DFT results

With r2SCAN+D3(BJ), we obtain for MnTa2S6 (space group C2/m) a density of electronic states g(E) within roughly 0.2 eV on either side of the Fermi level of 0.264 states/eV per atom, a spin polarization P close to the Fermi level of -59.74 % and a largest single-site spin moment (m_max) of 1.933 μ_B.

Calculations on the Ti6CuTe2 (10-10) surface (space group P-62m) (12.2 Å slab) with HSE yield a density of electronic states g(E) within roughly 0.2 eV on either side of the Fermi level of 0.709 states/eV per atom.

With GGA-PBEsol, we obtain for Pd5Ni (space group R32) a density of electronic states g(E) within roughly 0.2 eV on either side of the Fermi level of 1.854 states/eV per atom, a spin polarization P close to the Fermi level of -59.61 %, a VRH shear modulus G of 55.60 GPa, a Young's modulus (Voigt–Reuss–Hill average) of 152.8 GPa, an elastic constant C11 of 295.8 GPa and an elastic constant C12 of 166.9 GPa.

Calculations on the Y3ZnGa2 (110) surface (space group P4/mmm) (7.4 Å slab) with HSE (remark: doubtful: the cell's symmetry or starting geometry may have kept it from a lower structure) yield a density of electronic states g(E) within roughly 0.2 eV on either side of the Fermi level of 0.611 states/eV per atom.